monoclinic InMnAgTe3 (space group Cm) by r²SCAN+rVV10 and PBEsol+U -> highest polar longitudinal frequency 210 cm-1
LiMgAs (space group F-43m) by DFT (r2SCAN) (remark: signs depend on the cell's orientation) -> ions' part of the Pockels coefficient (r41) 0.39 pm/V
LaInTe2 (space group Amm2), holes by r²SCAN with spin–orbit coupling (remark: The undoped crystal's own electrons and holes change the coefficient by 10 μV/K or more up to 10¹⁹ per cm³ at 600 K and up to 10²⁰ at 900 K, and the second set's often at heavier doping and lower temperature too. Those values, of which some even have their sign reversed, hang on the gap, and on giving electrons and holes the same relaxation time. r2SCAN usually makes a gap too narrow. HSE06 gives these bands a gap of 0.41 eV) -> highest power factor over relaxation time (300 K) 7.3 ×10¹⁰ W/(m K² s), highest power factor over relaxation time (600 K) 26 ×10¹⁰ W/(m K² s), highest power factor over relaxation time (900 K) 51 ×10¹⁰ W/(m K² s)
orthorhombic barium metaborate (space group Pbcn) by DFT (r2SCAN) (remark: without LO-TO splitting) -> highest zone-center phonon 1561 cm⁻¹
orthorhombic RhScSi (space group Pnma) by DFT (r2SCAN) -> mean phonon frequency (Sc) 206 cm-1, mean phonon frequency (Rh) 159 cm-1, mean phonon frequency (Si) 314 cm-1
BeTe (space group R-3m), at 300 K by r²SCAN+rVV10 -> lattice thermal conductivity within one 100 nm grain (a) 15 W/(m K), lattice thermal conductivity within one 100 nm grain (b) 15 W/(m K), lattice thermal conductivity within one 100 nm grain (c) 0.98 W/(m K)
AgNiGaF6 (space group P-31c) by r²SCAN+U -> volume 13.5 Å³ per atom
monoclinic MnCuO2 by r²SCAN+U -> vibrational free energy (50 K) 63 meV/atom, vibrational free energy (100 K) 61 meV/atom, vibrational free energy (200 K) 50 meV/atom, vibrational free energy (298 K) 31 meV/atom, vibrational free energy (600 K) -62 meV/atom, vibrational free energy (1000 K) -241 meV/atom
cubic barium aluminum tantalate (space group Fm-3m), free carriers (electrons) by r²SCAN with spin–orbit coupling -> highest power factor over relaxation time (with a coefficient of at least 100 microvolt per K, 300 K) 14 ×10¹⁰ W/(m K² s)
orthorhombic InNi2Nd (space group Pmma) by DFT (r2SCAN) -> highest phonon energy 31 meV
tetragonal CuHfGe (space group I4/mmm), free carriers (electrons) by HSE06 with spin–orbit coupling -> Seebeck coefficient at 900 K (doping 1e+18 per cm³) -3 μV/K, Seebeck coefficient at 900 K (doping 1e+19 per cm³) -3 μV/K, Seebeck coefficient at 900 K (doping 1e+20 per cm³) -3 μV/K, Seebeck coefficient at 900 K (doping 1e+21 per cm³) -2 μV/K
ZnGeAsP (space group I212121) by HSE06 with spin–orbit coupling -> undoped conductivity over relaxation time (900 K) 0.00054 ×10¹⁸ per Ω m s